Calculated properties

formula & system & functional & remark & binding energy (positive if bound) relative to interstitial F 5.5 Å into the amorphous HfO2 (Fermi level at the VBM of amorphous InGaZnO4) [eV] & binding energy (positive if bound) relative to interstitial F 5.5 Å into the amorphous HfO2 (Fermi level at mid-gap of amorphous InGaZnO4) [eV] & binding energy (positive if bound) relative to interstitial F 5.5 Å into the amorphous HfO2 (Fermi level at the CBM of amorphous InGaZnO4) [eV] \\
\hline
near-interfacial V_O defect with one F atom added, a-HfO$_{2}$ on a-InGaZnO$_{4}$ & 0.0 angstroms inside the HfO$_{2}$ (amorphous) from interface 1 & HSE06 hybrid DFT & one site in one model; includes a wider rearrangement of the stack; a lower structure may be missing; not checked against measurements & -2.84 & -0.22 & 0.87 \\